Computed values

the gas-phase reaction Ti(NH₂)₃Cl + NH₃ → Ti(NH₂)₄ + HCl was studied in collision-limit rate theory on r2SCAN-D4//ωB97X-D3(BJ) (remark: the same calculation in ωB97M-V missed its lab check on rates; no saddle was found, and the real rate may be far lower), where its upper bound on log10 k_HPL at 100 °C (k in cm³/molecule/s) equals -24.2, its upper bound on log10 k_HPL at 200 °C (k in cm³/molecule/s) equals -20.9, its upper bound on log10 k_HPL at 300 °C (k in cm³/molecule/s) equals -18.7 and its upper bound on log10 k_HPL at 400 °C (k in cm³/molecule/s) equals -17.2. Within r2SCAN+rVV10, the Mo(211) surface carrying 1.0 adsorbed sulfur atoms per nm², with no termination before adsorption (0.97 nm² cell) (remark: r2SCAN+rVV10's magnetism here may be an artefact; this method missed its lab check on level shifts) is found to have a surface work function of 4.26 eV and a ΔΦ relative to the unmodified surface of 0.06 eV. Au on Al's site in α-Al2O3 (R-3c) (charge +1, spin 1/2, about C1 symmetry, nucleus: Al with 6 O at 1.82 to 2.02 Å, 2.86 Å from the atom with the most spin) was studied in HSE06, where its e²qQ/h of ²⁷Al equals -2.47 MHz, its nuclear quadrupole coupling asymmetry η equals 0.50, its net spin within the atom's Voronoi cell equals -0.003 electrons, its s-projected spin magnetization within the atom's PAW sphere equals -0.001 electrons, its Np↑ − Np↓ in the atom's PAW sphere equals -0.001 electrons and its d contribution to the site's PAW-sphere spin magnetisation equals -0.001 electrons. a bilayer of GaSe-type Ga2SSe (S-Ga-Ga-Se from the bottom) on H-MoTe2 in AbA BaaB stacking (sites lettered from the bottom, anions in capitals, strained to a common lattice) was studied in rev-vdW-DF2 with spin-orbit coupling (remark: not checked against measurements), where its K-point valence band edge referenced to the upper vacuum level equals -4.823 eV, its VBM weight on layer 1 from the bottom equals 100 %, its VBM weight on layer 2 from the bottom equals 0.00 %, its energy of the conduction band bottom at K with the top-side vacuum level set to zero equals -3.976 eV, its fraction of the CBM probability density in layer 1 from the bottom equals 100 % and its fraction of the CBM probability density in layer 2 from the bottom equals 0.00 %.